Computed values

crystal, system, functional, remark, result
face-centered cubic aluminum, "zinc-vacancy complex, in the lowest form on its migration path", RPBE, a rival form or path lies close; the same calculation in PBEsol missed its lab check, lowest principal elastic dipole moment (positive sign: defect expands the lattice) -2.8 eV; intermediate principal elastic dipole component (sign convention: positive = expansive) -2.6 eV; maximum eigenvalue of the elastic dipole tensor Pij (positive = expansive) -2.4 eV
gaseous AsH2(NH2), name: aminoarsine, ωB97M-V//ωB97X-D3(BJ), -, ΔE for cation relaxation from the neutral equilibrium structure -1.24 eV
clean Si(111)-2×2 with adatoms, "band of the wag of PH2 bonded to Si (one mode per cell) at the reacting site after the step PH3(g) → PH2* + H* (at an adatom and the nearest rest atom (bare Si and bare Si)), 1.5 nm² cell", rev-vdW-DF2, not checked against measurements; the product may have lower forms, IIR per cell (E ⊥ surface) 0.2 km/mol
dissociation of gaseous Rh(CO)2(NO) into Rh(CO)(NO) and CO, -, CCSD(T)//ωB97X-D3(BJ), not checked against measurements; some of this molecule's thresholds have a large triples correction, 0 K bond dissociation energy 1.06 eV